First-principles data

| compound | symmetry | method | CBM exchange splitting Δex (G₀W₀/r²SCAN + SOC) [eV] | fundamental gap from one-shot GW on top of r2SCAN with SOC included [eV] | E(lowest empty d) − E_CBM (G₀W₀/r²SCAN + SOC) [eV] |
|---|---|---|---|---|---|
| LiSrLa3MnO8 | Amm2, No. 38 | spin-polarised G₀W₀@r2SCAN (with PBEsol+U's spin-orbit coupling added) | 0.00 | 3.90 | 0.00 |